DFT results

formula, symmetry, system, functional, electron affinity χ [eV], observed
La15GdO24, C2, "(110) surface, ending in O over LaO, from the bulk band edges", hybrid DFT (HSE06), 0.2, -
SiO2, Cc, "(110) surface, ending in O over SiO, from the bulk band edges", DFT (r2SCAN), 3.6, "SiO2 (amorphous): electron affinity = 0.9 eV (300 K, approximate)"
C2H2AgClN2S2, P212121, "(001) slab, terminated by S over Ag, from the bulk band edges", r2SCAN+rVV10, 3.4, -
6-MnP4, -, "(001) slab, terminated by P over P and Mn, from the bulk band edges", DFT (r2SCAN), 4.7, -
HgZn3Se4, Pmn21, "(110) slab, terminated by Se over Zn and Se, from the bulk band edges", r2SCAN+rVV10, 4.6, -
SrZnCr2O8, R-3, "(10-14) slab, terminated by O over O, O, O and SrZnCr2, from the bulk band edges", hybrid DFT (HSE06), 5.0, -
perovskite BaHfS3, -, "(100) slab, terminated by 2 S over Ba, from the bulk band edges", DFT (r2SCAN), 4.8, -
CsReO4, Pnma, "(011) surface, ending in Cs over O, from the bulk band edges", hybrid DFT (HSE06), 1.7, -
MgSe2O5, Pbcn, "(010) surface, ending in Mg over 3 O, 2 Se, 2 O, 2 O, 2 Se, 3 O, Mg and Mg, from the bulk band edges", hybrid DFT (HSE06), 3.0, -
Mg2GeO4, Fd-3m, "(111) slab, terminated by a half-occupied layer of Mg over 4 O, from the bulk band edges", hybrid DFT (HSE06), 0.5, -
CaPdF4, I4/mcm, "(001) slab, terminated by a half-occupied layer of Pd over 2 F, from the bulk band edges", hybrid DFT (HSE06), 4.7, -
wollastonite (CaSiO3), P-1, "(001) slab, terminated by O over Ca and SiO, from the bulk band edges", hybrid DFT (HSE06), 0.6, -